- zinc-blende aluminum phosphide: HSE06@PBE calculated band gap 2.31 eV; vs experiment: band gap = 2.45 eV (300 K, indirect)
- BaB₂H₂ [P3̄m1, #164]: LAK (remark: doubtful: it includes the strain energy of another functional's geometry) heat of formation 0.08 eV/atom
- MgBeSe₂ [P3m1, #156]: LDA+SOC directionally averaged hole effective mass (harmonic mean) 0.505 m0
- TiRhAl₂ [P6̄m2, #187]: PBE DOS within ~0.2 eV of EF 0.813 states/eV per atom, average vF 3.337 10⁵ m/s
- Sc2BGe2 [I4/mmm]: PBEsol wavenumber of the lowest-lying optical phonon at the Brillouin zone centre (negative if imaginary) -108.5 cm^-1
- hcp rhenium [P6₃/mmc, #194], biaxial ε∥ = -1.5%, (101̄0) plane: PBEsol wavenumber of the lowest-lying optical phonon at the Brillouin zone centre (negative if imaginary) 117.7 cm^-1, electron-phonon coupling parameter 0.689, electron mean free path at 300 K 5.082 nm; vs experiment: unstrained Re (P63/mmc): electron–phonon coupling constant = 0.46 (by McMillan's formula)
- hexagonal lithium phosphide: HSE06 calculated band gap 1.44 eV
- TiPtSi [F4̄3m, #216]: revTPSS mean atomic volume 16.7 Å³ per atom
- hcp lanthanum: r2SCAN+SOC (remark: doubtful) average vF 3.107 10⁵ m/s
- NbRuSi [F4̄3m, #216]: PBEsol DOS within ~0.2 eV of EF 1.218 states/eV per atom, average vF 3.198 10⁵ m/s, G_VRH 55.17 GPa, Young's modulus (Voigt–Reuss–Hill average) 151.5 GPa, stiffness matrix element C11 253.7 GPa, stiffness matrix element C12 171.4 GPa
- TiNbAlC [P-6m2]: SevenNet-l3i5 (machine-learned potential) wavenumber of the lowest-lying optical phonon at the Brillouin zone centre (negative if imaginary) 65.62 cm^-1
- CsCl-type CaHg: optB88-vdW mean atomic volume 26.9 Å³ per atom
- Sc₄Se₃N [Pm3̄m, #221]: PBEsol (remark: doubtful: the cell and its end members may not have kept one structure) energy relative to the composition-weighted average of ScSe and ScN in their Fm3̄m forms 335.2 meV atom⁻¹
- cristobalite-like boron phosphate, at a pressure of 3 GPa: PET-OMat-S (machine-learned potential) direction-averaged lattice contribution to the thermal conductivity at 300 K 57.07 W/mK, κph(300 K) perpendicular to the c axis 59.44 W/mK, lattice thermal conductivity in the c direction at 300 K 52.33 W/mK, mean κ_lat of the monoisotopic crystal at T = 300 K 57.38 W/mK
- rock-salt zirconium nitride, biaxially strained by -2.25% in the (001) plane, cell otherwise fixed: PBEsol mean NN distance 2.225 Å, shortest center-to-vertex distance in the Zr coordination polyhedron 2.225 Å, longest Zr bond length in the first coordination shell 2.276 Å
- bcc lithium, relaxed from I4̄3d: PBEsol electron-phonon coupling parameter 0.456, electron mean free path at 300 K 11.48 nm; vs experiment: Li (phase not stated): electron–phonon coupling constant = 0.45 (point-contact (transport-like) lambda, free-electron model, point-contact spectroscopy)